{"compound": "tetragonal ScMg3Au12", "space_group": "No. 123", "method": "r²SCAN", "bare Drude plasma energy [eV]": 6.14, "minimum unscreened ħω_p over polarizations [eV]": 4.92, "LSPR quality factor −ε′/ε″ (λ = 633 nm)": 1.4, "opaque-surface solar absorptance α_sol [%]": 25, "fraction of daylight transmitted by a 10-nm-thick film [%]": 40, "hyperbolic window width [eV]": 0.00}
{"compound": "tetragonal Mg2Rh5SnP2", "space_group": "No. 127", "method": "r²SCAN", "spectral reflectance R(λ) at 450 nm [%]": 47, "spectral reflectance R(λ) at 550 nm [%]": 52, "spectral reflectance R(λ) at 633 nm [%]": 53, "spectral reflectance R(λ) at 650 nm [%]": 53}